[r2SCAN+DMFT at 600 K, paramagnetic, with an assumed rate for phonons] Ba2Ru3O10 (C2/m): dc resistivity ρ at T = 600 K (DMFT) = 260 micro-ohm cm
[r²SCAN] ScSbS3 (P21/m), (001) surface: γ_surf = 0.0 J/m2
[r2SCAN+rVV10] PaSc(20-21) surface (P-6m2): γ_surf = 1.8 J/m2
[r2SCAN+U] Li2BaMnV2O8 (P-3) (remark: the magnetic order is undecided): maximum atomic magnetic moment μ_max = 4.22 μB, saturation magnetisation μ_0M_s = 0.00 T, energy gain of the FM state over the most stable alternative spin configuration = 0.0 meV per magnetic atom
[rev-vdW-DF2] Th2GeBr2 (R-3m): net magnetization = 0.0 μ_B/atom
[G0W0@r2SCAN] ScAl2CON (R-3m): computed Eg^dir (G0W0+SOC) = 2.61 eV, computed minimum direct gap minus fundamental gap from G0W0 with spin-orbit coupling = 1.18 eV
[r²SCAN] Sc4Zn (I4/mmm): bulk elastic modulus = 63 GPa
[r²SCAN] YAlC (Cmcm), wavelength: 1550, thickness: 10: minimum ħω_p over polarizations = 2.32 eV, Ep,mid/Ep,max of the three principal plasma energies = 0.74, optical reflectance for 1550 nm light = 50 %, Q_LSP (−ε′/ε″) at 1550 nm = 0.00, L* = 70, redness (a*) = 1